Simulation summary

PbFCl-type zirconium oxysulfide, neutral V_O, 24-atom supercell by r2SCAN meta-GGA → mean outward shift of the defect site's first shell of neighbours 0.026 Å, largest shift of a host atom 0.057 Å
AuO [C2/c], neutral V_Au (next to 2 O), 32-atom supercell by r2SCAN meta-GGA → mean outward shift of the defect site's first shell of neighbours 0.008 Å, largest shift of a host atom 0.073 Å
Mg3Sc4Al [P4/mmm], neutral Sc-on-Al antisite, 32-atom cell by r2SCAN meta-GGA → mean outward shift of the defect site's first shell of neighbours 0.083 Å, largest shift of a host atom 0.093 Å
TaPt6Ga [P4/mmm], neutral V_Ta, 32-atom supercell by r2SCAN meta-GGA → mean outward shift of the defect site's first shell of neighbours 0.006 Å, largest shift of a host atom 0.102 Å
aluminum antimonide (AlSb) [P42/mnm], neutral V_Al, 32-atom supercell by r2SCAN meta-GGA → mean outward shift of the defect site's first shell of neighbours -0.171 Å, largest shift of a host atom 0.231 Å
TiV2Cr [P4/mmm], neutral vanadium-on-Cr antisite defect, 32-atom supercell by r2SCAN meta-GGA → mean outward shift of the defect site's first shell of neighbours 0.046 Å, largest shift of a host atom 0.060 Å
Y6Ge2Se3S [P-1], neutral V_Ge, 36-atom supercell by r2SCAN meta-GGA → mean outward shift of the defect site's first shell of neighbours 0.051 Å, largest shift of a host atom 0.073 Å
Ca3Sn [P63/m], neutral V_Sn, 24-atom supercell by r2SCAN meta-GGA → mean outward shift of the defect site's first shell of neighbours -0.083 Å, largest shift of a host atom 1.078 Å
Sr2RuCoSi2 [P-4m2], neutral V_Si, 24-atom supercell by r2SCAN meta-GGA → mean outward shift of the defect site's first shell of neighbours -0.046 Å, largest shift of a host atom 0.170 Å
Ga4NPAs2 [P-4m2], neutral N_P, 32-atom supercell by r2SCAN meta-GGA → mean outward shift of the defect site's first shell of neighbours -0.284 Å, largest shift of a host atom 0.284 Å
InGaSeTe [P3m1], neutral V_Se (site 2 of 3), 36-atom supercell by r2SCAN+D3(BJ) → mean outward shift of the defect site's first shell of neighbours 0.248 Å, largest shift of a host atom 0.808 Å
InGa5Al2P8 [Pm], neutral Al_Ga (site 1 of 5), 32-atom supercell by r2SCAN meta-GGA → mean outward shift of the defect site's first shell of neighbours 0.001 Å, largest shift of a host atom 0.005 Å